Computed values

Si(110), with one F on each top Si atom, etch step (*Si)(*SiF)2SiF + H(g) → Si-H-Si, with the radical bridging the two atoms whose bond has parted (H• breaking the Si-Si chain bond), 1.25 nm² cell by r2SCAN+rVV10 -> ZPE(product) − ZPE(separated reactants) 0.16 eV